optB88-vdW predicts that trigonal HfSeTe (P3m1, No. 156) (remark: doubtful: it includes the strain energy of another functional's geometry) has an enthalpy of formation of -1.2 eV atom⁻¹. PBE+U predicts that monoclinic Li₂BiCoO₄ (Cm, No. 8) has an enthalpy of formation of -1.7 eV atom⁻¹. DFT-r2SCAN predicts that Pb4GeSn3 (Cm) has a density of states within about 0.2 eV of the Fermi energy of 0.149 states/eV per atom. DFT-PBE predicts that trigonal Ge₃C (P3m1, No. 156) (at 4 GPa) has a density of states within about 0.2 eV of the Fermi energy of 0.115 states/eV per atom. DFT (LDA) predicts that trigonal AuVTe₂ (P3̄m1, No. 164) (remark: not the ground state) has a calculated bandgap of 0.0 eV. DFT-PBE predicts that HfMoN2 (P-6) (+2% uniaxial strain along [0001]) has an a of 5.252 Å, a lattice constant c of 5.977 Å, a D_calc of 10.55 g/cm^3, an average nearest-neighbor distance of 2.072 Å, a minimum distance from Mo to its nearest neighbors of 1.998 Å and a longest Mo bond length in the first coordination shell of 2.199 Å. AM05 gives SnGe3SeTe3 (Cm) (+2% biaxial strain in the (001) plane, other dimensions held) a calculated bandgap of 0.5 eV. WC gives tetragonal ordered Sn₀.₂Si₀.₃Ge₀.₅ (I4̄m2, No. 119) (biaxial ε_∥ = +3%, (100) plane) a calculated bandgap of 0.0 eV. DFT (LDA) predicts that an ultrathin sheet of tin dioxide has an electron affinity of 6.0 eV. DFT-PBE gives monoclinic Li₂HfMoO₆ (C2, No. 5) (biaxial ε_∥ = -1.6%, (010) plane) an energy relative to the unstrained structure of 2.840 meV atom⁻¹ and an average in-plane stress (tensile positive) of -2.012 GPa. DFT-PBEsol predicts that trigonal ordered InP₀.₂₅Sb₀.₇₅ (P3m1, No. 156) (biaxial ε_∥ = -1.6%, (0001) plane) has a lattice strain perpendicular to the (0001) planes of 0.925 %. PET-OMAD-S (machine-learned potential) predicts that tetragonal CaTi₂Pb₂ (P4/nmm, No. 129) has an average volume per atom of 25 Å^3/atom. DFT-r2SCAN gives trigonal Zr₂TiO₆ (P3̄m1, No. 164) a CBM effective mass of 2.04 m₀. r2SCAN+rVV10 predicts that rhombohedral HfSi₂N₄ (R3m, No. 160) has a CBM effective mass of 0.31 m₀. DFT (LDA) predicts that orthorhombic ZrTi₂Pb₂Sn₂ (Fmmm, No. 69) (remark: doubtful: it relaxed to a cell whose proportions differ from the given one's by over 8%) has an average volume per atom of 21 Å^3/atom. DFT-PBE predicts that monoclinic Nb₃TiO₈ (C2/m, No. 12) has a density of states within about 0.4 eV of the Fermi energy of 0.543 states/eV per atom and a spin polarisation near the Fermi level of 9.10 %.